Computed values

BaScAsO5 [C2/c], neutral As vacancy, 32-atom cell by DFT (r2SCAN) => net spin moment of the cell 1 μB, largest spin moment on one atom 0.417 μB
TlMnAlF<sub>6</sub> [P312], neutral H<sub>i</sub>, 27-atom supercell by DFT (PBEsol) => net spin moment of the cell 14 μB, largest spin moment on one atom 4.353 μB
CuH<sub>6</sub>N<sub>2</sub>Br [C2/c], Ge<sub>N</sub>, 1-in-12 replacement by r²SCAN+D3(BJ) (remark: doubtful) => net spin moment of the cell 1 μB
tristrontium silicate (Sr<sub>3</sub>SiO<sub>5</sub>) [I4/mcm], La<sub>Sr</sub> (10-fold site), 1-in-12 replacement by DFT (PBEsol) (remark: doubtful: the moment doesn't fit the electron count, so bands are partly filled on this k-mesh) => net spin moment of the cell 0.552 μB, largest spin moment on one atom 0.120 μB